Calculated properties

Compound; Case; Functional; Remark; Segregation energy from a substitutional site in bulk Mo (negative if bound) (most stable site) [eV]
P impurity in the bcc-Mo Σ3(110) twist GB; one impurity atom per 0.84 nm²; RPBE; the same calculation in r2SCAN missed its lab check; -0.41